Calculated properties

hydroxylated bixbyite Y₂O₃(111) surface with a bridging OH density of 3.1 nm⁻², reaction O-H* + Y(MeCp)3 → O-Y(MeCp)2* + MeCpH (first ligand exchange), 1.94 nm² cell
functional: ωB97M-V//r2SCAN+rVV10
remark: r2SCAN+rVV10 missed its lab check on barriers; a higher saddle may lie on the way
activation energy from the adsorbed state: 1.40 eV
apparent activation energy (TS relative to the separated reactants): -0.28 eV
ΔE‡_rev (adsorbed products): 0.83 eV

GaAs(110) surface terminated by one OH per top-layer Ga and one H per top-layer As, reaction O-H* + ZnEt2 → O-ZnEt* + C2H6 (first ligand exchange), 1.35 nm² cell
functional: r2SCAN+rVV10
remark: this method missed its lab check on barriers
activation energy from the adsorbed state: 0.71 eV
apparent activation energy (TS relative to the separated reactants): -0.16 eV
ΔE‡_rev (adsorbed products): 1.58 eV
energetic span δE, max(E_j − E_i) with state j after state i, desorption included: 0.71 eV

Ge(111), with one H on each top Ge atom, etch step (*Ge)GeH2F + H(g) → *Ge• + GeH3F(g) (H• breaking the last Ge-Ge back bond), 1.25 nm² cell
functional: rev-vdW-DF2//r2SCAN+rVV10
remark: r2SCAN+rVV10 missed its lab check on barriers; semilocal DFT tends to lower or remove radicals' barriers
activation energy from the adsorbed state: 0.00 eV
energy of the transition state relative to the isolated reactants: -0.04 eV
barrier for the reverse step, starting from the adsorbed products: 1.33 eV
highest overall barrier between any state and a later state, with the desorption step counted: 0.21 eV

pristine IrO₂(110) surface, etch step *OH + *OH → *O + H2O(g) (H2O forming from OH and a neighbouring OH; once the site has reacted with 2 HCl), 1.20 nm² cell
functional: r2SCAN+rVV10
remark: not checked against measurements; the initial surface may have a lower form
reaction barrier: 2.77 eV

β-Si3N4(0001) with 6.0 NH2 and 6.0 NH per nm², etch step (*N)2(*NH)SiCl + HF(g) + H2O(g) → (*N)2(*NH)SiF + HCl(g) + H2O(g) (HF replacing Cl, with H2O as the proton's relay), 1.50 nm² cell
functional: r2SCAN+rVV10
remark: this method missed its lab check on barriers; a higher saddle may lie on the way
activation energy from the adsorbed state: 1.92 eV

α-cristobalite SiO2(101) with 4.9 single silanols per nm², reaction O-H* + SnMe4 → O-SnMe3* + CH4 (first ligand exchange), 1.63 nm² cell
functional: HSE06-D3(BJ)//r2SCAN+rVV10 with a CCSD(T) cluster correction
remark: r2SCAN+rVV10 missed its lab check on barriers
activation energy from the adsorbed state: 1.39 eV
ΔE‡ relative to separated reactants: 0.85 eV
ΔE‡_rev (adsorbed products → TS): 2.36 eV
overall barrier height including desorption, max(E_j − E_i) over all states i and later states j: 1.39 eV

BSG dielectric containing four boron atoms per 15 silicon atoms (represented by Si₃₀B₈O₇₂), reaction Si-O + NH3 → Si-NH2 + H-O of one molecule with one Si-O bond, at the bond with the lowest transition state found
functional: rev-vdW-DF2 on r2SCAN+rVV10 geometries
remark: barely checked against measurements; the glass is a bond-switching model; probably about 0.2 eV too low, to judge by coupled cluster on molecules
E_act with respect to the molecule's most favorable state next to the bond: 0.55 eV

hydroxylated m-ZrO₂(-111), 2.3 terminal OH, 2.3 bridging OH and 2.3 H₂O nm⁻², etch step *Zr + *OH + HF(g) + NH3(g) → *Zr-F + H2O(g) + NH3(g) (HF turning OH into H2O, with NH3 as the proton's relay), 1.33 nm² cell
functional: rev-vdW-DF2//r2SCAN+rVV10
remark: not checked against measurements; a higher saddle may lie on the way; the saddle covers only a later part of the step
activation energy from the adsorbed state: 0.10 eV
E(TS) − E(separated reactants): -1.91 eV

otherwise clean GaP(001)-2×4 with mixed dimers, reaction AsH3(g) + CH3* → AsH2* + CH4(g) (exchange with a surface group; the molecule's H atom bonds to the surface group's C atom, and the rest of the molecule stays on the surface) at a surface Ga atom, a neighbouring P bears H, 2.36 nm² cell
functional: RPBE//r2SCAN+rVV10
remark: not checked against measurements; the barrier may be largely the molecule's release from another site
activation energy from the adsorbed state: 1.81 eV
apparent activation energy (TS relative to the separated reactants): 1.78 eV
ΔE‡_rev (adsorbed products): 1.92 eV

amorphous Si₅₂N₅₆H₁₆ (a model of Si-rich SiN:H at 13 at.% H concentration), reaction Si-N + HBr → Si-Br + H-N of one molecule with one Si-N bond, at the bond with the lowest transition state found
functional: rev-vdW-DF2 on r2SCAN+rVV10 geometries
remark: barely checked against measurements; the glass is a bond-switching model; probably about 0.2 eV too low, to judge by coupled cluster on molecules; the molecule may have easier ways to react; the attacked bond doesn't fully break
E_act with respect to the molecule's most favorable state next to the bond: 0.05 eV

Si(100)-(2×1):Cl with one Cl on each dimer atom, etch step Cl(g) → Cl (on the site's own Si), with the surface's P-Si and Si-Cl parted, and Si-Cl formed (the first reaction of Cl• near the Si-Si dimer bond of (*Si)2(*SiCl)SiCl; doped with P; P in place of a subsurface Si, two bonds from the site), 1.18 nm² cell
functional: r2SCAN+rVV10
remark: this method missed its lab check on barriers; another bond may react more easily; no saddle was found; semilocal DFT tends to lower or remove radicals' barriers
activation barrier from the start of the path: 0.00 eV

amorphous HfSiO₄ network, reaction Si-O + NH3 → Si-NH2 + H-O of one molecule with one Si-O bond, at one 1.6 Å bond picked for a low transition state, with the attacked Si bonded to 4 O, and the leaving O to 2 Si at an angle of 130° to the bond
functional: r2SCAN on r2SCAN+rVV10 geometries
remark: barely checked against measurements; a learned potential made the glass; other bonds change too; probably about 0.2 eV too low, to judge by coupled cluster on molecules; the search is unsure in glasses with a metal; includes the molecule's move from another atom, where it may react more easily; the attacked bond doesn't fully break
E_act with respect to the molecule's most favorable state next to the bond: 1.53 eV

Ru(10-10) with 4.4×10¹⁴ F/cm² on its terrace, etch step *RuO + *F → RuOF(g) (the Ru is an adatom, and takes F from the terrace), 0.92 nm² cell
functional: rev-vdW-DF2//r2SCAN+rVV10
remark: not checked against measurements; its electronic state is in doubt; r2SCAN+rVV10's magnetism here may be an artefact; the saddle may be that of another motion
reaction barrier: 0.11 eV
barrier for the reverse step, starting from the adsorbed products: 0.03 eV

clean InAs(001) with the β2(2×4) reconstruction, reaction GaCl3(g) → GaCl2* + Cl* (dissociative adsorption) at the two atoms of one dimer (bare As and bare As), the dimer is a top one, 2.96 nm² cell
functional: rev-vdW-DF2//r2SCAN+rVV10
remark: r2SCAN+rVV10 missed its lab check on barriers; a lower path may exist
activation energy from the adsorbed state: 1.70 eV
apparent activation energy (TS relative to the separated reactants): 0.21 eV
E_a,rev: 0.00 eV

hydroxylated monoclinic HfO₂(-111) with 2.3 terminal and 2.3 bridging OH/nm², reaction O-H* + ZrCl4 → O-ZrCl3* + HCl (first ligand exchange), 1.31 nm² cell
functional: RPBE//r2SCAN+rVV10
remark: r2SCAN+rVV10 missed its lab check on barriers; a lower path may exist; other bonds change too
activation energy from the adsorbed state: 0.80 eV
energetic span δE, max(E_j − E_i) with state j after state i, desorption included: 0.80 eV

clean AlAs(110), reaction GaCl3(g) → GaCl2* + Cl* (dissociative adsorption; GaCl2 goes to the As atom and Cl to the Al atom) at two bonded surface atoms (bare Al and bare As), 1.36 nm² cell
functional: r2SCAN+rVV10
remark: this method missed its lab check on barriers; the saddle may be that of another motion
activation energy from the adsorbed state: 0.72 eV
ΔE‡ relative to separated reactants: -2.06 eV